At the r2SCAN meta-GGA level, a neutral Ru vacancy in YRuGa [P-6m2, No. 187] (36-atom simulation cell) shows a density of states N(E) averaged over approximately E_F ± 0.4 eV of 0.688 states/eV per atom. According to DFT-LDA, AlGa [R-3m, No. 166] (biaxial ε_∥ = -1.5% in (0001) ∥ {111}_cubic) (remark: doubtful) has a density of states N(E) averaged over approximately E_F ± 0.4 eV of 0.385 states/eV per atom. According to r2SCAN meta-GGA, a neutral Co-on-Sc antisite in Sc2Co6B [Fm-3m] (36-atom cell) has a density of states N(E) averaged over approximately E_F ± 0.4 eV of 0.724 states/eV per atom, a degree of spin polarisation around E_F of -73.17 %, a net spin magnetic moment per cell of 23 Bohr magnetons and a largest local magnetic moment (spin contribution) of 2.101 Bohr magnetons. At the r2SCAN meta-GGA level, Sn2SiGeTe6 [P31m, No. 157] shows a density of states N(E) averaged over approximately E_F ± 0.4 eV of 0.329 states/eV per atom.